At the DFT (r2SCAN) level, GaSnTaO6 (P42nm, tetragonal) shows a magnetic moment of 0.00 μ_B/atom.
At the r2SCAN+rVV10 level, Na2Ba2O3 (P63/mmc, hexagonal) shows a magnetic moment of 0.00 μ_B/atom.
At the DFT (r2SCAN) level, SrRh3O6 (C2/m, monoclinic) (remark: the magnetic order is undecided) shows a magnetic moment of 0.10 μ_B/atom.
According to DFT (r2SCAN), Ca2Fe9Al8 (R-3m, rhombohedral) has a magnetic moment of 0.00 μ_B/atom.
According to DFT (r2SCAN), HfNb2C3 (P-3m1, trigonal) has a magnetic moment of 0.00 μ_B/atom.
At the DFT (r2SCAN) level, SrIn2O4 (Pnma) shows a magnetic moment of 0.00 μ_B/atom.
According to r2SCAN+rVV10, Ni2Se3 (P-31c, trigonal) has a magnetic moment of 0.06 μ_B/atom.
According to HSEsol, Cd16Zn16OTe31 (Cmm2, orthorhombic) has a magnetic moment of 0.00 μ_B/atom.
At the r2SCAN+D4 level, AgHf2Te2 (I4/mmm, tetragonal) (remark: the magnetic order is undecided) shows a magnetic moment of 0.00 μ_B/atom.
At the DFT (r2SCAN) level, Y3ScO6 (Ia-3, cubic) shows a magnetic moment of 0.00 μ_B/atom.
At the r2SCAN+rVV10 level, CoRh2S4 (C2/m, monoclinic) shows a magnetic moment of 0.00 μ_B/atom.
According to DFT (r2SCAN), NdAg2In (Fm-3m, cubic) (remark: 4f moments left out) has a magnetic moment of 0.00 μ_B/atom.
At the DFT (r2SCAN) level, IrCu2Zn5 (P4/mmm) shows a magnetic moment of 0.00 μ_B/atom.
According to r2SCAN+U, Cu2O (dicopper oxide) (Pn-3m, cubic) has a magnetic moment of 0.00 μ_B/atom.
At the DFT (r2SCAN) level, Ag7MnO12 (F-43m, cubic) shows a magnetic moment of 0.00 μ_B/atom.
At the DFT (r2SCAN) level, Sc2Co3Si4 (Cmce) shows a magnetic moment of 0.00 μ_B/atom.
According to DFT (r2SCAN), Nb4FeGa (P4/mcc, tetragonal) has a magnetic moment of 0.00 μ_B/atom.
At the r2SCAN+U level, BaNdGaO4 (P212121, orthorhombic) (remark: 4f moments left out) shows a magnetic moment of 0.00 μ_B/atom.
According to DFT (r2SCAN), Sr2Ca6Y4Hf17Al5Te12 (I4/mmm) has a magnetic moment of 0.00 μ_B/atom.
At the DFT (r2SCAN) level, PdHf24Ti7O64 (Cm, monoclinic) shows a magnetic moment of 0.00 μ_B/atom.
At the r2SCAN+rVV10 level, Sc4PbBi3 (Pm-3m) shows a magnetic moment of 0.00 μ_B/atom.
At the DFT (r2SCAN) level, Rb2In3Re5O20 (C2/c) shows a magnetic moment of 0.00 μ_B/atom.
At the DFT (r2SCAN) level, Ca3Au2Se2 (P-3m1, trigonal) shows a magnetic moment of 0.00 μ_B/atom.
According to DFT (r2SCAN), Ti3VO6 (R-3, rhombohedral) has a magnetic moment of 0.10 μ_B/atom.